Simulation summary

r2SCAN+U predicts that VO5As [Cc, no. 9] has a calculated band gap of 2.42 eV.

HSE06 predicts that cesium niobium bromide (CsNbBr6) [C2/c, no. 15] has a calculated band gap of 2.38 eV.

HSE06 predicts that NbTeI [C2/m, no. 12] has a calculated band gap of 0.00 eV.

r²SCAN predicts that MnLi2TeSe [I212121, no. 24] has a calculated band gap of 2.17 eV.

r2SCAN+U gives cesium silver nickel fluoride (Cs2AgNiF6) [Pmc21, no. 26] a calculated band gap of 0.65 eV.

HSE06 gives potassium copper carbide (KCuC2) [P42/mmc, no. 131] a calculated band gap of 3.09 eV.

HSE06 predicts that HgTl2GeS4 [Pmn21, no. 31] has a calculated band gap of 2.06 eV.

r²SCAN predicts that sodium scandium molybdenum oxide (Na3ScMoO5) [C2/m, no. 12] has a calculated band gap of 0.44 eV.

r²SCAN predicts that potassium gallium aluminum telluride (K2GaAlTe4) [I-4, no. 82] has a calculated band gap of 2.04 eV.

HSE06 gives trirutile VTa2O6 a calculated band gap of 1.62 eV.

HSE06 gives CrSbO3 [R-3, no. 148] a calculated band gap of 3.83 eV.

r²SCAN predicts that calcium manganese osmium oxide (Ca2MnOsO6) [P21/m, no. 11] has a calculated band gap of 0.16 eV.